According to HSE06@PBE, a two-dimensional crystal of Sn₃ZnO₄ (#25) (1 layer) has a theoretical minimum direct band gap of 3.481 eV. According to DFT-r2SCAN, a neutral Li-on-Al antisite in LiAlSi (P4/nmm) (24-atom cell) has a density of states within about 0.4 eV of the Fermi energy of 0.188 states/eV per atom.